With DFT (r2SCAN), we obtain for Y8C4O3 (space group C2/m) a ratio of absorption cross-section to particle volume for a small sphere suspended in water at wavelengths of 400 to 700 nm of 19 μm²/μm³ and a ratio of absorption cross-section to particle volume for a small sphere suspended in water at wavelengths of 700 to 1350 nm of 8.7 μm²/μm³.